crystal; space group; case; functional; result; experiment
WC-type NbN; P-6m2; -; GGA-PBE; formation energy -1.17 eV/atom; NbN (phase not stated): formation enthalpy -1.28 eV/atom (298 K)
hexagonal Sc₂YAlO₆; P-6m2; under an applied pressure of 16 GPa; LDA; mean electron effective mass 0.57 m_e; -
tetragonal ordered Cd₀.₂Zn₀.₈Te; I-4m2; -; GGA-PBE; mean electron effective mass 0.09 m_e; -
HSnPO₃; -; nanosheet; r²SCAN; calculated smallest direct gap 4.672 eV; -